Calculated properties

At the rev-vdW-DF2 level, the band of the Hf-O stretch of O bonded to Hf and La (mixed with the motion of the slab's own bonds; one mode per cell) at the reacting site after the step La-O-H* + Hf(NMe2)4 → La-O-Hf(NMe2)3* + HNMe2 (earlier: LaCp3 binds at O-H and loses Cp as CpH, then H2O replaces the grafted group's Cp with OH, releasing CpH (twice)) on (101) surface of α-cristobalite SiO2 with 4.9 Q³ silanols/nm² (A_cell = 1.6 nm²) (remark: other bonds also changed, which the equation doesn't show; the product may have lower forms) shows a mean length of the stretching bonds of 1.895 Å.